DFT results

crystal & symmetry & case & theory & remark & result & measured \\
\hline
zinc blende GaN & F$\bar{4}$3m & (110) face, d$_{slab}$ = 4.8 Å & HSE06@PBE & - & VBM depth below vacuum 6.44 eV & GaN (P63mc): ionisation energy 7.5 eV (p-type; sum of electron affinity and band gap) \\
Fe$_2$PBr & P4mm & - & PBE+D3(BJ) & - & stiffness matrix element C13 14.12 GPa; stiffness matrix element C33 50.55 GPa; stiffness matrix element C44 16.72 GPa & - \\
HfNb$_2$TiC$_4$ & C2/m & (010) face, d$_{slab}$ = 6.3 Å & optB88-vdW & - & DOS near E$_F$ (about ±0.2 eV) 0.491 states/eV per atom & - \\
SnGeO$_4$ & Pmmm & - & rigid-ion Morse (force field) & - & Voigt–Reuss–Hill shear modulus 130.2 GPa; VRH Young's modulus 331.7 GPa; ν (Hill average) 0.274; longitudinal wave speed c$_L$ in a polycrystal 7.950 km/s; S-wave velocity of the polycrystalline material 4.438 km/s; Debye temperature from elastic constants 667.8 K & - \\
In3AlN4 & P3m1 & - & DFT-HSE06 & - & theoretical maximum bandgap in the neighbourhood of the Fermi energy 1.175 eV; theoretical energy gap between occupied and unoccupied states 1.175 eV & - \\
c-Na$_3$SbS$_4$ & - & (001) face, d$_{slab}$ = 7.1 Å & HSE06@PBE & - & VBM depth below vacuum 7.16 eV & - \\
Cs$_2$In$_2$Br$_3$F$_3$ & R3m & - & DFT (LDA) & - & m$_e$* 0.58 m0 & - \\
CaTe & - & (110) film, about 9 Å thick & vdW-DF-cx & - & VBM depth below vacuum 4.19 eV & - \\
NiHg$_2$CdPb$_2$ & R$\bar{3}$m & (11$\bar{2}$0) face, d$_{slab}$ = 7.0 Å & DFT-PBE & - & DOS near E$_F$ (about ±0.2 eV) 0.474 states/eV per atom & - \\
FeSb & P6$_3$/mmc & (11$\bar{2}$0) face, d$_{slab}$ = 4.0 Å & DFT-PBEsol & - & magnetic moment per atom 0.99 Bohr magnetons per atom & - \\
Sb4Se3STe2 & Pm & - & PET-MAD-S 1.6+D3(BJ) (machine-learned potential) & - & formation energy per atom -0.20 eV per atom & - \\
CrB-type CaSi & Cmcm & (001) face, d$_{slab}$ = 3.9 Å & PBE+rVV10L & doubtful: it includes the strain energy of another functional's geometry & surface energy per unit area 0.98 J m-2 & - \\
CdHgZn2S4 & P3m1 & (11-20) surface, 9.8 Å film & DFT-PBE & - & electron affinity (EA) 4.17 eV & - \\
CuSnP2 & I-42d & - & DFT-PBE & - & DOS near E$_F$ (about ±0.2 eV) 0.520 states/eV per atom & - \\
LaCuOSe & P4/nmm & As replacing Se (As$_\text{Se}$), 1 of 8 replaced & PET-OMat-S (machine-learned potential) & - & substitution energy 1.04 eV & - \\
K$_9$Te$_3$HF$_2$ & P$\bar{3}$m1 & - & DFT-PBEsol & - & hole effective mass (harmonic mean over directions) 0.820 m0; K$_3$TeF–K$_3$TeH mixing energy (Pm$\bar{3}$m endmembers as reference) -0.054 meV/atom & - \\
GaS & R3m & sheet, 3-layer stack & PBE+D3(BJ) & - & average nearest-neighbor distance ⟨d$_{NN}$⟩ 2.341 Å; thickness between the outermost atoms 19.98 Å; average spacing between neighboring layers 7.674 Å & - \\
IrPtAl$_3$ & P3m1 & (11$\bar{2}$0) face, d$_{slab}$ = 4.2 Å & DFT-PBE & - & average nearest-neighbor distance ⟨d$_{NN}$⟩ 2.496 Å; z$_{max}$ − z$_{min}$ of the slab's atomic positions 2.084 Å; shortest interatomic distance 2.474 Å & - \\
Mg3NH3 & Pm-3m & Li substituting for Mg, 1 in 12 & DFT-PBE & doubtful & total magnetic moment per cell 0.487 μB; largest atomic spin magnetic moment 0.110 μB & - \\
anti-CdCl2-type Cs$_2$O & - & (11$\bar{2}$0) face, d$_{slab}$ = 14.4 Å & DFT-PBEsol & - & surface energy per unit area 0.21 J m-2 & - \\
GaAsP2Se6 & R3 & sheet, 4 layers & rVV10 & doubtful & electron affinity (EA) 4.56 eV & - \\
delafossite PdCoO2 & R-3m & - & DFT-PBE & - & avg. Fermi velocity v$_F$ 4.262 10⁵ m/s & - \\
Sn$_3$S$_2$Se$_4$ & C2/m & sheet, 2-layer stack & r2SCAN+D3(BJ) & - & VBM depth below vacuum 6.51 eV & - \\
3R-WS$_2$ & - & sheet, 2-layer stack & PBE+D3(BJ) & - & cleaving energy 0.58 J m-2 & - \\
Ba$_3$Zr$_2$Nb$_2$O$_{12}$ & R$\bar{3}$m & - & DFT (LDA) & - & hole effective mass (harmonic mean over directions) 1.318 m0 & - \\
Zr$_3$TiO$_8$ & I$\bar{4}$2m & neutral O-site vacancy (V$_\text{O}$) (3-fold site), supercell size: 24 atoms & DFT-PBEsol & - & mean radial displacement of the defect's first coordination shell (positive outward) -0.020 Å; largest displacement of a host atom 0.212 Å & - \\
BaCdPF & P4/nmm & (100) face, d$_{slab}$ = 10.9 Å & DFT-r2SCAN & - & electron affinity (EA) 2.50 eV & - \\
CsRbTl2Bi4O8 & C2 & - & MACE-MPA-0 (machine-learned potential) & - & S-wave velocity of the polycrystalline material 0.951 km/s; Debye temperature from elastic constants 107.1 K & - \\
lead cadmium iodide (PbCdI₄) & P2/m, No. 10 & two-dimensional crystal, 1 monolayer & DFT-HSE06 & - & theoretical E$_g$ 3.17 eV & - \\
L12 Fe$_3$Pt & Pm$\bar{3}$m & (111) face, d$_{slab}$ = 6.4 Å & DFT-PBE & - & DOS near E$_F$ (about ±0.2 eV) 1.217 states/eV per atom; degree of spin polarisation around E$_F$ -71.57 %; largest atomic spin magnetic moment 2.923 μB & - \\
PtS2 & P-3m1 & sheet, 1 layer & DFT-PBEsol & - & VBM depth below vacuum 6.49 eV & - \\
MnP-type PdSi & Pnma & - & MS2 & doubtful: it includes the strain energy of another functional's geometry & formation energy per atom -0.45 eV per atom & formation enthalpy -0.299 eV/atom (298 K) \\